{"formula": "Ac4N2SeO2", "sg": "C2/m, #12", "xc": "MACE-MPA-0 (machine-learned potential)", "remark": "doubtful: the cell and its end members may not have kept one structure", "mixing energy relative to Ac4N2O3 and Ac4N2Se3 in the C2/m structure [meV/atom]": 47.08}